Computed values

Mg substituting for Ga together with added H near the amorphous SiO2/amorphous InGaZnO4 interface (structural model 2), within non-crystalline InGaZnO4, 3.9 Å from interface no. 1 / HSE06 (remark: one site in one model; not checked against measurements) / binding energy (positive if bound) relative to interstitial H 5.0 Å into the amorphous InGaZnO4, Fermi level at the VBM of amorphous InGaZnO4: -0.06 eV / E_b(H) referenced to H interstitial 5.0 Å inside a-InGaZnO4, bound > 0, E_F = midgap of a-InGaZnO4: 0.53 eV / H dissociation energy to interstitial H 5.0 Å into a-InGaZnO4, E_F at the CBM of a-InGaZnO4: 0.67 eV